Computed values

At the DD-r2SCAN level, a Cl dopant on an O site in Cu2O (Pn-3m, cubic) (net spin moment: 0 μB for charge +1, 1 μB for charge 0) (remark: it has rearranged away from the named sites; one charge is never the lowest (negative U); one vibration describes it poorly; such values missed their lab check) shows a Huang Rhys factor (charge +1, from the geometry of charge 0) of 58, an effective phonon energy (charge +1, along the +1/0 configuration coordinate) of 14 meV, an effective phonon energy (charge 0, along the +1/0 configuration coordinate) of 17 meV and an emission width at 0 K (hole capture at charge 0) of 0.15 eV.
At the r2SCAN+rVV10 level, the band of the Si-H stretch of SiH bonded to three Si (2 modes per cell) at the reacting site after the step Si-H* + CoCp2 → Si-C5H5* + CoH(C5H5) on H-saturated Si(100)-2×1 (two H per dimer, one on each Si) (1.2 nm² surface cell) (remark: the product may have lower forms) shows a harmonic wavenumber of the band's lowest mode of 2179 cm-1 and a harmonic wavenumber of the band's highest mode of 2200 cm-1.
At the harmonic transition-state theory on r2SCAN+rVV10//rev-vdW-DF2 level, *CHOH → *COH + *H on the Hf/N-terminated HfN(100) facet (remark: the same calculation in rev-vdW-DF2 missed its lab check on barriers) shows a log10 of the forward rate constant in s⁻¹ (200 °C) of 0.5, a log10 of the forward rate constant in s⁻¹ (300 °C) of 2.6, a log10 of the forward rate constant in s⁻¹ (400 °C) of 4.1 and a log10 of the backward rate constant in s⁻¹ (300 °C, per site at unit coverages) of 4.1.
According to PBEsol on r2SCAN geometries, a Mo dopant on a Ni site in Ni3Si (Pm-3m, cubic) (remark: not checked against measurements) has a solution energy (against bulk Mo and bulk Ni) of 1.71 eV.
According to HSE06+D3(BJ), an S vacancy plus H close to the interface between amorphous HfO2 and a MoS2 monolayer (distance to interface 1 = 1.5 Å, in 1L-MoS2) (remark: one site in one model; one charge is only metastable; the passivant doesn't stay bonded at the defect; its depth differs with its charge; this method missed its lab check) has a transition level above valence band of monolayer MoS2 (-1/-2) of 2.81 eV.
According to HSE06 ΔSCF on r2SCAN geometries, Al on Zn's site next to Li on Zn's site in zinc-blende ZnSe (F-43m) (charge 0, atom: Li with 4 Se at 2.46 to 2.51 Å, part of the defect) (remark: such values missed their lab check, which had only other elements) has a core-level Li 1s binding-energy shift (relative to Li on Zn's site at charge -1) of 0.43 eV.
At the harmonic transition-state theory on rev-vdW-DF2 level, the reaction CoCp(CO)2* → Co(CO)2* + (Cp)* on Si-terminated CoSi2(111) precovered with 3.4 (Cp) per nm² (supercell area of 1.49 nm²) (remark: this method missed its lab check on clean surfaces' barriers; the barrier may be far too high, as the path may not begin at the reactant's lowest pose; the layer rearranges into a higher form than its reference, and a lower one may exist; the search may have missed a lower arrangement of the layer; DFT didn't follow the whole path; may be too fast, as any rise to the separated fragments isn't counted) shows a log10 of the forward rate constant in s⁻¹ (200 °C) of -8.2, a log10 of the forward rate constant in s⁻¹ (300 °C) of -4.7, a log10 of the forward rate constant in s⁻¹ (400 °C) of -2.2 and a log10 of the reaction probability per collision from the gas (300 °C, if the layer doesn't block it) of -16.7.
At the PBEsol ΔSCF on r2SCAN+rVV10 geometries level, a Ga atom (in C4H10Ga; bonded to 2 C, and to 2 Ge of the surface) of reacted GaEt3 (split into C4H10Ga (on Ge) and C2H5 (on Ge)) on p(2×2) asymmetric-dimer reconstruction of clean Ge(100) (adsorption density 0.78 nm⁻²) (remark: not checked against measurements; other products may be lower) shows a core-level Ga 2p3/2 binding-energy shift (relative to Ga bonded to 3 C in gaseous GaEt3) of -1.80 eV.
According to rev-vdW-DF2, an ordered monolayer of the carboxylic acid C7HF5O2 (R-COOH → RCOO* + ½ H2, R = pentafluorophenyl) on adsorbate-free Al(111) surface (4.15 molecules/nm², 2 per cell) (remark: this kind of calculation missed its lab check; such changes were mostly too negative; a thicker slab binds a little more weakly) has a change in work function on coating of 0.23 eV.
At the RPBE//r2SCAN+rVV10 level, the reaction Zn(C2H5)2(g) → ZnC2H5* + C2H5* (dissociative adsorption) at the two atoms of one dimer (bare As and bare As) on clean GaAs(001)-β2(2×4) (the dimer is a top one, 2.55 nm² cell) (remark: r2SCAN+rVV10 missed its lab check on barriers) shows an activation barrier (from the adsorbed state) of 1.31 eV, a transition-state energy (relative to the separated reactants) of 1.79 eV, a reverse barrier of 1.73 eV and an overall barrier (largest rise from any state to a later one) of 1.79 eV.
According to DD-PBE0 on HSE06 geometries, Si on Ga's site next to interstitial N in wurtzite GaN (P63mc) (charge +1, spin 1/2, about Cs symmetry) has a net spin on all the Ga atoms of 0.03 electrons, a net spin on all the N atoms of 0.94 electrons and a net spin on all the Si atoms of 0.03 electrons.
At the HSE06 ΔSCF on r2SCAN+rVV10 geometries level, an O atom (bonded to C, and to Ti of the surface) of intact adsorbed HCOOH on fluorinated anatase TiO2(101), with 5.2 terminal F and 5.2 bridging F per nm² (coverage 0.86 per nm²) (remark: not checked against measurements) shows a core-level O 1s binding-energy shift (relative to O bonded to C in gaseous HCOOH) of 0.63 eV.
At the HSE06 ΔSCF on r2SCAN+rVV10 geometries level, an O atom (in C2H3O2; bonded to C, and to Al of the surface; accepting an H bond from O; one of 2 alike) of reacted acetic acid (split into C2H3O2 (on Al) and H (on O)) on pristine (1-102) facet of α-phase Al2O3 (adsorption density 0.82 nm⁻²) (remark: not checked against measurements; other products may be lower) shows a core-level O 1s binding-energy shift (relative to O bonded to C in gaseous AcOH) of -0.49 eV.
According to r2SCAN+rVV10, SiH(NMe2)3 adsorbed on W(110), with half a layer of O in threefold hollows (2×1) (undissociated, 0.88 molecules/nm²) (remark: not checked against measurements; at best metastable, as a reacted form is lower in r2SCAN+rVV10) has an adsorption energy (negative if bound) of -1.35 eV.
At the HSE06 (relaxed in HSE06) level, O-site Cl in amorphous In-Ga mixed oxide ([In]:[Ga] = 1:1) (where the host O had one 1.83 Å bond to Ga and two bonds to In of 2.11 and 2.16 Å) (remark: a learned potential made the glass; not checked against measurements; one site in one model) shows a Fermi level, counted upwards from the conduction band minimum, at which the ion takes two electrons and parts into a neutral O vacancy and a distant ion (charge +1) of 0.78 eV.
At the level of a mean-field microkinetic model on rev-vdW-DF2 (worse than guessing on published processes), Pt thermal ALD on Pt(111) with Pt(CH2CHCH2)2 as the precursor and O3 as the co-reactant (doses: 10 Pa for 2 s then 100 Pa for 10 s, with 5 s purges) (remark: this model missed its lab check; the precursor already loosens a ligand as it lands; the model has no sink for the precursor's carbon, so any that stays limits growth; saturation is unsure, as dense layers rebuild the surface; self-limited growth; growth that counts as self-limited may still rise with the dose) shows a net Pt growth per cycle (300 °C) of 13 atoms/nm².